DFT results

InSnRbCl6 (P312, No. 149) was studied in PET-MAD-S 1.6 (machine-learned potential), where its atomic volume equals 33.9 Å³ per atom.
α-V2O5 (Pmmn) was studied in HSE06+D3(BJ), where its lowest optical phonon frequency at Γ (imaginary shown as negative) equals 67.19 cm⁻¹.
Within DFT-HSE06, La2NiZn (Amm2) (at 3 GPa) (remark: without LO-TO splitting) is found to have a highest optical phonon frequency at Γ of 189 cm⁻¹.
HgCd5S6 (P3m1, No. 156) was studied in DFT-PBEsol, where its enthalpy of formation equals -0.57 eV per atom.
TiNaSe2 (I-4m2, No. 119) was studied in SCAN+rVV10, where its computed band gap equals 0.00 eV.
ZnYMgCa (P4mm, No. 99) was studied in DFT-r2SCAN, where its lattice constant a equals 3.597 Å, its lattice parameter c equals 8.171 Å, its theoretical density equals 3.435 g/cm3 and its mean nearest-neighbour (NN) spacing equals 3.164 Å.
PbBaF6 (R-3m, No. 166) was studied in DFT-HSE06, where its enthalpy of formation equals -2.80 eV per atom.
CoPdNi4 (P3m1) (+2.4% uniaxial strain along [11-20]) was studied in PBEsol+SOC, where its magnetization M equals 0.75 Bohr magnetons per atom.